Calculations on tetragonal ordered Zr0.5Ti0.5Al (P4/mmm) with DFT-r2SCAN yield a net spin moment of 0.00 μB per atom. Calculations on rhombohedral PaNI (R-3m) with vdW-DF-cx yield a net spin moment of 0.00 μB per atom.